Computed values

An N atom (bonded to H and 2 C) of intact adsorbed imidazole on dehydrated a-SiO2 surface carrying free OH groups (1.4 per nm²) alongside strained, exposed Si atoms (areal coverage of 0.69 per square nanometer) was studied in HSE06 ΔSCF on r2SCAN+rVV10 geometries (remark: its lab check passed, but had no case like this; one small patch, and a learned potential made the glass; the surface is metastable, as it has a lower form), where its N 1s BE (vs. E_vac of the adsorbate-free surface, one-point calibration to experiment) equals 408.58 eV.
Within PBEsol on HSE06 geometries, an aluminum-for-hafnium substitution in ordered Hf0.5Zr0.5O2 [Pc] (polar orthorhombic phase, Hf and Zr in alternate (001) planes, charge 0, spin 1/2, about C1 symmetry, nucleus: Zr with 7 O at 2.01 to 2.40 Å, 2.4 Å from the atom with the most spin) (remark: a lower, rearranged state exists) is found to have a quadrupolar coupling constant of ⁹¹Zr of -46.1 MHz and a N↑ − N↓ in the atom's Voronoi cell of -0.006 electrons.